Computed values

According to optB88-vdW//rev-vdW-DF2, the surface reaction CH3CH(CH3)OH* → CH3CH(CH2)OH* + H* on the (110) face of molybdenum with 1.1 preadsorbed C6H5CH3 per nm² (lateral cell area: 1.75 nm²) (remark: the same calculation in rev-vdW-DF2 missed its lab check on clean surfaces' barriers; the clean surface's cell may differ in width) has a transition-state destabilization relative to the clean surface, both energies referenced to the gas (positive = less stable) of 0.15 eV.
At the RPBE//rev-vdW-DF2 level, the reaction Ru(cymene)(tmm)* → Ru(cyclo[C(C(CH3)2)CHCHC(CH3)CHCH])(tmm)* + H* on Ru(0001) precovered with 7.5 NH per nm² (1.59 nm² cell, cymene: p-cymene, tmm: trimethylenemethane) (remark: the layer has a lower arrangement that the search missed; it binds differently on the clean surface) shows a transition-state destabilization relative to the clean surface, both energies referenced to the gas (positive = less stable) of 1.88 eV.
At the optB88-vdW//rev-vdW-DF2 level, the reaction Rh(acac)(CO)2* → Rh(CH3C(O)CHC(CH2)O)(CO)2* + H* on Rh(111) precovered with 15.9 Zn per nm² (1.57 nm² cell, acac: acetylacetonate) (remark: the same calculation in rev-vdW-DF2 missed its lab check on clean surfaces' barriers; it binds differently on the clean surface) shows a transition-state destabilization relative to the clean surface, both energies referenced to the gas (positive = less stable) of 3.17 eV.